Simulation summary

[DFT-r2SCAN] TiB2 (P6/mmm), N_i, at 1 bar N2, assuming no compound formation (remark: not checked against measurements): base-10 logarithm of the solid solubility of nitrogen at 100 °C in atoms per matrix atom = -67.6, base-10 logarithm of the solid solubility of nitrogen at 400 °C in atoms per matrix atom = -39.3, base-10 logarithm of the solid solubility of nitrogen at 800 °C in atoms per matrix atom = -26.1
[PBEsol on rescaled r2SCAN geometries] NbAl3 (I4/mmm), interstitial N, under 1 bar each of NH3 and H2, if no compound forms (remark: not checked against measurements): base-10 logarithm of the solid solubility of nitrogen at 100 °C in atoms per matrix atom = -17.9, base-10 logarithm of the solid solubility of nitrogen at 400 °C in atoms per matrix atom = -9.5, base-10 logarithm of the solid solubility of nitrogen at 800 °C in atoms per matrix atom = -5.4
[RPBE on rescaled r2SCAN geometries] Ta2C (P-3m1), N_i, at 1 bar N2, assuming no compound formation (remark: not checked against measurements; beyond the dilute limit, so only a formal value): base-10 logarithm of the solid solubility of nitrogen at 100 °C in atoms per matrix atom = 3.7, base-10 logarithm of the solid solubility of nitrogen at 400 °C in atoms per matrix atom = -0.2, base-10 logarithm of the solid solubility of nitrogen at 800 °C in atoms per matrix atom = -1.9
[DFT-r2SCAN] Ni3Al (Pm-3m), N_i, p(NH3) = p(H2) = 1 bar, assuming no compound formation (remark: not checked against measurements; run without spin, though r2SCAN would give the crystal moments; beyond the dilute limit, so only a formal value): base-10 logarithm of the solid solubility of nitrogen at 800 °C in atoms per matrix atom = -1.3
[RPBE on rescaled r2SCAN geometries] NiSi2 (Fm-3m), N_i, at 1 bar N2, assuming no compound formation (remark: not checked against measurements): base-10 logarithm of the solid solubility of nitrogen at 100 °C in atoms per matrix atom = -28.4, base-10 logarithm of the solid solubility of nitrogen at 400 °C in atoms per matrix atom = -17.3, base-10 logarithm of the solid solubility of nitrogen at 800 °C in atoms per matrix atom = -12.2